HSE predicts that YLuV₂Se₈ (I4̄) has a formation energy per atom of -1.01 eV per atom.
MACE-MPA-0 (machine-learned potential) gives Ga₂Te₅ (I4/m) (uniaxially strained by +2.25% along [100]) a strain energy of 1.564 meV/atom and a uniaxial tensile stress (negative in compression) of 0.659 GPa.
DSH predicts that Mg₂ZnO₃ (Immm) has a calculated energy band gap of 6.32 eV.
PET-OMAD-S (machine-learned potential) predicts that Pb₂SnS₃ (P3̄m1) has an average volume per atom of 25.0 A^3/atom.
r²SCAN predicts that HfNi₂Si₂ (I4/mmm) (uniaxially strained by +1% along [001]) has a room-temperature resistivity of 12.1 μΩ-cm.
r²SCAN gives Ta₄ZrRh (P4/mmm) a formation energy per atom of -0.10 eV per atom.
GGA-PBEsol gives LuHfZr₂ (Cmmm) an average volume per atom of 22.9 A^3/atom.
GGA-PBEsol gives Ba₂CoGa (R3m) (uniaxially strained by +0.5% along [112̄0]) (remark: doubtful) an average Fermi velocity of 2.077 10⁵ m/s.
r2SCAN+rVV10 gives SnPb₇Si₄ (P1) a density of states N(E) averaged over approximately E_F ± 0.4 eV of 0.362 states/eV per atom.
optPBE-vdW gives Sn3Ge8Pb (P3m1) (remark: without LO-TO splitting) a highest optical phonon frequency at Γ of 241 1/cm.
r2SCAN+D4+SOC gives Ag₃BiS₄ (I4̄2m) a formation energy per atom of -0.10 eV per atom.
r2SCAN+rVV10 predicts that SrRh₂P₂ (P3₂21) has a calculated energy band gap of 0.19 eV.
HSE12 predicts that GaAl₂As₃ (I4̄m2) (biaxially strained by -1.2% in the (110) plane) has a calculated minimum vertical band gap of 2.353 eV.
GGA-PBEsol predicts that W5TiAl2 (P-4m2) has a room-temperature resistivity of 65.8 μΩ-cm.
GGA-PBEsol gives Zr₄AuZn₃ (P4/mmm) a lowest zone-center optical phonon frequency (negative if imaginary) of 54.25 1/cm.
r²SCAN gives Cd3HgTe4 (R3m) a lowest zone-center optical phonon frequency (negative if imaginary) of 19.51 1/cm.
r2SCAN+D3(BJ) gives Pt₃Au₆Zn₂Hg (Cmm2) an average volume per atom of 16.3 A^3/atom.
GFN1-xTB (tight binding) gives In₂AlP₂As (P3m1) a second-order elastic constant C44 of 18.53 GPa, an isotropic Poisson ratio (VRH) of 0.349, a theoretical Vickers hardness (H_v, empirical model) of 3.255 GPa, a v_L (polycrystal) of 4.575 km s⁻¹, a v_t (polycrystal) of 2.204 km s⁻¹ and a Debye temperature from elastic constants of 253.8 K.
r²SCAN gives TiNb₂Cr (P4/mmm) (fixed TiV₂Cr cell) a lowest zone-center optical phonon frequency (negative if imaginary) of 135.5 1/cm.
PET-OMat-S (machine-learned potential) predicts that HfTiSi (P6̄2m) has a lowest zone-center optical phonon frequency (negative if imaginary) of 107.2 1/cm.
r2SCAN+rVV10 gives Zr4VCr3Ge4 (C2/m) (remark: doubtful: the run may have ended in a false, metastable or unconverged electronic or spin state) an electron spin polarization in an energy window around E_F of 20.03 % and a maximum site-projected spin moment of 3.331 μ_B.
PET-MAD-S 1.6 (machine-learned potential) predicts that AlGaNP (P1) (uniaxially strained by +2.25% along [100]) has a lowest zone-center optical phonon frequency (negative if imaginary) of 114.4 1/cm.
r²SCAN gives Mg₃N₂ (R3̄c) a D_calc of 2.804 g/cm^3, an average nearest-neighbor distance of 2.089 Å, an a-axis lattice constant of 5.386 Å, a c of 14.28 Å and an average Mg-site bond length (4 nearest neighbors) of 2.145 Å. Measurements on Mg3N2 (Ia-3) find a density of 2.712 g/cm³ (298 K).
PBEsol+DMFT gives CuBrCl (P2/m) a largest screened d-shell local moment in the paramagnetic phase of 0.055 μ_B, a maximum instantaneous local moment of a d shell of 0.417 μ_B and a QP mass enhancement of 1.018.